First-principles data

gas-phase ion-pair dissociation e⁻ + SF3Cl → SF3⁺ + Cl⁻ + e⁻ | CCSD(T)//ωB97X-D3(BJ) (remark: not checked against measurements) | thermochemical onset at 0 K: 7.07 eV
gas-phase dissociative ionization e⁻ + TaF4(OSiMe3) → TaF4 + OSiMe3⁺ (rearranged) + 2 e⁻ | B2GP-PLYP-D3(BJ)//ωB97X-D3(BJ) (remark: not checked against measurements) | thermochemical onset at 0 K: 11.58 eV
gas-phase dissociative electron attachment e⁻ + disilazane → SiH3NHSiH2⁻ + H | r2SCAN-D4//ωB97X-D3(BJ) (remark: not checked against measurements) | thermochemical onset at 0 K: 2.41 eV
Cl-loss channel forming Co(CO)2⁻ in DEA to gaseous CoCl(CO)2 | r2SCAN-D4//ωB97X-D3(BJ) (remark: not checked against measurements; a ground state's spin is unsure) | thermochemical onset at 0 K: 2.86 eV
gas-phase dissociative electron attachment e⁻ + MgH(OiPr) → MgH + OiPr⁻ | ωB97M-V//ωB97X-D3(BJ) (remark: not checked against measurements) | thermochemical onset at 0 K: 2.51 eV
reaction HfCl3(NiPr2)(g) + e⁻ → HfCl3⁻(g) + NiPr2(g) | PBE0-D3(BJ)//ωB97X-D3(BJ) (remark: not checked against measurements) | thermochemical onset at 0 K: 3.01 eV
gas-phase electron-impact dissociative ionization RuH(CO)2 + e⁻ → CO⁺ + RuH(CO) + 2e⁻ | r2SCAN-D4//ωB97X-D3(BJ) (remark: not checked against measurements) | thermochemical onset at 0 K: 15.73 eV
gas-phase dissociative ionization e⁻ + Sb(vinyl)2 → Sb(vinyl) + C2H3⁺ + 2 e⁻ | r2SCAN-D4//ωB97X-D3(BJ) (remark: not checked against measurements) | thermochemical onset at 0 K: 11.32 eV